crystal  space group  case  method  remark  result  measured
zinc blende gallium monoarsenide  -  +2% isotropic strain within the (001) plane  GFN1-xTB (tight binding)  -  softest optical mode frequency at q = 0 (negative if unstable) 204.5 cm^-1  -
Ga₂AlPAs₂  I4̄m2  -  HSE06@PBE  -  computed direct gap E_g,dir 1.841 eV  -
ordered Si₀.₅Ge₀.₅  Imm2  -  rSCAN  -  volume per atom 21.4 Å^3/atom  -
MgCuO3  R-3  -  GGA-PBE  -  Voigt–Reuss–Hill shear modulus 62.87 GPa; Young's modulus E in the Hill approximation 164.8 GPa; C11 247.4 GPa; C12 118.3 GPa; C13 94.39 GPa; C33 206.2 GPa  -
Sc4Se3S  Pm-3m  -  PET-OMat-S (machine-learned potential)  -  K_0 82 GPa  -
In3As2Sb  Cm  -  SevenNet-l3i5 (machine-learned potential)  -  volume per atom 31.8 Å^3/atom  -
ordered CsPbBr₂.₅I₀.₅  Cmmm  +1.6% isotropic strain within the (010) plane  DFT-LDA  -  energy difference ΔE with respect to the unstrained lattice 3.715 meV per atom; mean in-plane normal stress in the tension-positive convention 0.899 GPa  -
tellurium-I  -  -  r²SCAN+D3(BJ)  -  computed band-gap energy 0.30 eV  band gap 0.33 eV (0 K)
ordered In₀.₅Al₀.₅P  P3m1  -  GGA-PBE  -  Voigt–Reuss–Hill shear modulus 37.03 GPa; Young's modulus E in the Hill approximation 94.37 GPa; C11 122.4 GPa; C12 47.79 GPa; C13 35.31 GPa  -
HfIn₃N₄  Pm3̄m  lattice fixed to that of HfTi₃N₄  WC  -  mean density of states in a window of roughly ±0.2 eV centred on E_F 0.202 states/eV per atom  -
Pt4S3Se5  P3m1  -  PBE+D3(BJ)  -  mean density of states in a window of roughly ±0.4 eV centred on E_F 0.210 states/eV per atom  -
GdTlIn₈Se₆  I4/m  -  PBE+U  -  E_f -0.70 eV/atom  -
Cd2LiGe  F-43m  at 4.5 GPa  PET-MAD-S 1.6 (machine-learned potential)  -  volume per atom 18.0 Å^3/atom  -
Pb2HfZrO6  P4/mmm  on the lattice of Pb2HfTiO6  DFT-LDA  doubtful  harmonic average of the effective mass of holes over crystal directions 0.429 m0  -
Al2PAs  P3m1  -  GGA-PBE  -  K_0 75 GPa  -
ordered HgS₀.₈₇₅Se₀.₁₂₅  P3m1  -  PW91  doubtful: it includes the strain energy of another functional's geometry  E_f -0.13 eV/atom  -
ordered Cd₀.₅Hg₀.₅Te  P3m1  -2% uniaxial deformation along [112̄0]  r²SCAN  without LO-TO splitting  highest Γ-point phonon frequency 142 cm^-1  -
HFeO₂  Cmcm  initial structure: C2/m  SevenNet-l3i5 (machine-learned potential)  -  structural energy difference relative to the Pnma form 19.81 meV per atom  -
La₂FeAlO₆  P4/mmm  at a pressure of 3 GPa  RPBE  -  mean density of states in a window of roughly ±0.2 eV centred on E_F 0.279 states/eV per atom; spin polarization near the Fermi level -55.27 %  -
21R-SiC  R3m  +0.75% uniaxial strain along [0001]  PET-OMat-S (machine-learned potential)  -  energy difference ΔE with respect to the unstrained lattice 0.860 meV per atom; uniaxial stress σ (positive in tension) 3.657 GPa  -
PtCu3  P2/m  -  GGA-PBE  -  mean density of states in a window of roughly ±0.2 eV centred on E_F 0.395 states/eV per atom; average v_F 6.269 10⁵ m/s  -
GeSc2Se2Te2  -  sheet  HSE  -  computed band-gap energy 0.00 eV  -
Cu₂BiCl  R3m  -  MACE-MPA-0 (machine-learned potential)  -  K_0 47 GPa  -
HfCrSb₂  P3̄m1  -  GGA-PBEsol  -  volume per atom 21.6 Å^3/atom  -